{"formula": "HfTiPd2Ni2Al2", "sg": "Pmn21", "case": "2 + 2 superlattice", "xc": "r²SCAN+rVV10", "D(E) averaged from about 0.4 eV below to about 0.4 eV above EF [states/eV per atom]": 0.639}
{"formula": "tetragonal Cr4BC", "sg": "#125", "case": "1 + 1 superlattice", "xc": "BLYP", "D(E) averaged from about 0.4 eV below to about 0.4 eV above EF [states/eV per atom]": 0.844}
{"formula": "monoclinic ordered YSn0.5Ge0.5", "sg": "#12", "case": "2 + 2 superlattice", "xc": "HSE06", "D(E) averaged from about 0.4 eV below to about 0.4 eV above EF [states/eV per atom]": 0.411}
{"formula": "trigonal NaLaNiCuAs2", "sg": "#156", "case": "1 + 1 superlattice", "xc": "r2SCAN", "D(E) averaged from about 0.4 eV below to about 0.4 eV above EF [states/eV per atom]": 0.527, "G_VRH [GPa]": 32.92, "Young's modulus (Voigt–Reuss–Hill average) [GPa]": 82.59, "Poisson's ratio (Voigt–Reuss–Hill average)": 0.254, "vL (polycrystal) [km/s]": 4.115, "transverse acoustic velocity vT in polycrystalline form [km/s]": 2.362}